First-principles data

HSE06 run on AgCu2InF8 (I-4, tetragonal) finished: calculated band gap = 2.6 eV
r2SCAN+rVV10 run on La6Ga2NF (Fm-3m, cubic) finished: colour CIELAB (L*) = 82, colour CIELAB (a*) = 2, colour CIELAB (b*) = 2, colour CIELAB (C*) = 3
r²SCAN run on Ni2RhAl3 (P4/mmm) finished: electrons per atom (filled shells, Ni 3d) = 9.0, band centre from the Fermi level (filled shells, Ni 3d) = -2.40 eV, electrons per atom (filled shells, Rh 4d) = 8.5, band centre from the Fermi level (filled shells, Rh 4d) = -3.42 eV, electrons per atom (filled shells, Al 3p) = 2.3, band centre from the Fermi level (filled shells, Al 3p) = -4.60 eV
r²SCAN run on monazite-type calcium selenate finished: shear modulus = 33.5 GPa, Young's modulus = 86.6 GPa, Poisson ratio = 0.29, density = 3.87 g/cm³, hydrostatic bulk modulus = 69.4 GPa, universal anisotropy index = 0.25 [experiment: CaSeO4 (tetragonal, I41/a): density 3.93 g/cm³]
r2SCAN+rVV10 run on Sr3Sb5 (P-1) finished: states at the Fermi level per eV per atom of its element (Sr 4d) = 0.13, states at the Fermi level per eV per atom of its element (Sb 5s) = 0.030, states at the Fermi level per eV per atom of its element (Sb 5p) = 0.41
r2SCAN+rVV10 shifted to the HSE06 gap run on cadmium hydroxychloride (P63mc, hexagonal) finished: refractive index at long wavelengths = 1.83, electronic permittivity = 3.35, refractive index at 589 nm = 1.86, birefringence at long wavelengths = 0.014, birefringence at 589 nm = 0.020, Abbe number = 38
r²SCAN run on RbSrInO3 (Cmcm, orthorhombic) finished: nearest neighbours (In–O) = 2.05 Å, nearest neighbours (Sr–O) = 2.34 Å, nearest neighbours (Rb–O) = 3.03 Å
r2SCAN+U run on LiCo2P3O10 (P21/m, monoclinic) finished: field gradient Vzz (Li) = 0.29 ×10²¹ V/m², field gradient's asymmetry (Li) = 0.54, quadrupole coupling size (Li) = 0.281 MHz, highest NQR line (Li) = 0.147 MHz, field gradient Vzz (Co) = 8.92 ×10²¹ V/m², field gradient's asymmetry (Co) = 0.38
HSE06 run on FeGa2TeO8 (Cmmm, orthorhombic) finished: sizes of the largest moments within atomic spheres (Fe) = 3.45 μB
r²SCAN run on Cu2HfTe2Se (C2/m) finished: energy above hull = 66 meV/atom, cohesive energy = 4.16 eV/atom, density = 7.61 g/cm³, formation energy with spin-orbit coupling = -0.615 eV/atom
r²SCAN run on Mn4Se2S3 (C2/m, monoclinic) finished: mean Bader basin volume (Mn) = 11.0 Å³, mean Bader basin volume (Se) = 28.4 Å³, mean Bader basin volume (S) = 23.3 Å³
r²SCAN run on SrCaRh2Zn (Imm2, orthorhombic) finished: permittivity at 633 nm (ε1) = -0.15, permittivity at 633 nm (ε2) = 13